Calculated properties

Crystal; Symmetry; Case; Method; Remark; (0/-1) CTL above the VBM [eV]
alpha-quartz SiO2; P3221; C on O's site next to P on Si's site; r2SCAN; C_O–P_Si(-1) is lower with its parts further apart; 4.21